{"compound": "orthorhombic CuSi4P3", "space_group": "Amm2, orthorhombic", "method": "r2SCAN", "density ρ [g cm⁻³]": 3.03, "E_hull (compound itself excluded from the hull) [meV per atom]": 20, "cohesive energy per atom [eV atom⁻¹]": 4.28}